Ca2GaTaO6 (space group #14), neutral O monovacancy, in the oxygen-rich limit | r2SCAN meta-GGA | E_form 6.05 eV
Ti9Pt7N2 (space group #221), nonmagnetic calculation | r2SCAN meta-GGA | density 11.72 g/cc | atomization energy per atom 6.18 eV/atom | D(E_F) 0.944 per eV per atom
RaNbO3 (space group P63/mmc), (11-26) surface | r2SCAN+rVV10 | surface energy per unit area 1.46 J m-2
Rb4LiSc2CuP4 (space group #25) | HSE06 hybrid DFT | calculated energy band gap 1.50 eV